First-principles data

zinc(II) selenide (Cm) was studied in HSE06, where its computed widest gap near the Fermi level equals 2.448 eV and its computed gap between filled and empty levels equals 2.448 eV. In the lab, ZnSe (cubic, F-43m) shows a band gap of 2.6 eV.